Simulation summary

## titanium molybdenum sulfide TiMoS<sub>2</sub> in P-3m1, trigonal
GGA-PBE results
magnetic moment per atom: 0.00 μ_B/atom

## Rb<sub>2</sub>CrI<sub>4</sub>Br in I4mm, tetragonal
r2SCAN+U results
remark: the magnetic order is undecided
magnetic moment per atom: 0.38 μ_B/atom

## CrSbTe in P2<sub>1</sub>3, cubic
r2SCAN+rVV10 results
magnetic moment per atom: 1.00 μ_B/atom

## CuVO2 in R-3m
r²SCAN results
magnetic moment per atom: 0.00 μ_B/atom